Computed values

Cu2 Sr1 Te2 (space group I4/mmm); HSE06 hybrid DFT; enthalpy of formation: -0.8 eV atom⁻¹
Rb4 S1 Se1 (space group P4/mmm); DFT-LDA; enthalpy of formation: -1.1 eV atom⁻¹
Na2 Rb2 Se1 Te1 (space group P4mm); HSE06 hybrid DFT; enthalpy of formation: -1.2 eV atom⁻¹
Cd1 Hg1 Se2 (space group Cm); DFT-LDA; enthalpy of formation: -0.4 eV atom⁻¹
Cu6 In2 Rh3 Sn1 (space group C2/m); HSE06 hybrid DFT; enthalpy of formation: -0.3 eV atom⁻¹
As2 Ca1 Mg1 Rb2 (space group P4̄m2); rVV10; enthalpy of formation: -0.8 eV atom⁻¹
Li2 O4 P1 Tl1 (space group I4̄2m); MACE-MPA-0 (machine-learned potential); enthalpy of formation: -2.1 eV atom⁻¹
S1 Se1 Te2 Zr2 (space group P3m1); r2SCAN meta-GGA (remark: doubtful: it includes the strain energy of another functional's geometry); enthalpy of formation: -1.2 eV atom⁻¹
Ga1 Ge2 Ni9 (space group P3̄m1); DFT-LDA (remark: doubtful: it includes the strain energy of another functional's geometry); enthalpy of formation: -0.3 eV atom⁻¹
Nb2Ru6B (space group Fm-3m); r2SCAN meta-GGA; enthalpy of formation: -0.3 eV atom⁻¹
Nb2MoPd (space group P4/mmm); r2SCAN meta-GGA; enthalpy of formation: -0.2 eV atom⁻¹
SrCl2 (space group Pnma); r2SCAN meta-GGA; enthalpy of formation: -2.8 eV atom⁻¹; vs observed: SrCl2 (cubic, Fm-3m): formation enthalpy = -828.9 kJ/mol (298 K)
Al4 As2 Bi1 N1 (space group I4̄); SevenNet-l3i5 (machine-learned potential); enthalpy of formation: -0.3 eV atom⁻¹
LaSeF (space group P-6m2); RPA@r2SCAN; enthalpy of formation: -3.2 eV atom⁻¹
Au1 In1 S2 (space group R3̄m); PET-OMAD-S (machine-learned potential); enthalpy of formation: -0.4 eV atom⁻¹
In1 Ir1 Zn1 Zr1 (space group F4̄3m); r2SCAN meta-GGA; enthalpy of formation: -0.5 eV atom⁻¹